DFT results

- NbRh (P4/mmm): HSEsol N(E) within ~0.4 eV of E<sub>F</sub> 0.732 states/eV per atom